gas-phase abstraction Ru(PhEt)(chd) + F → Ru(cyclo[C(CH2CH2)CHCHCHCHCH])(chd) + HF, PhEt: ethylbenzene, chd: 1,3-cyclohexadiene by ωB97X-D3(BJ) -> Hirshfeld charge of Ru in the first product 0.32 e, length of the newly formed F–H bond in the second product 0.93 Å, Mayer bond order (MBO) of the newly formed F–H bond in the second product 0.97, F Hirshfeld charge (product 2) -0.22 e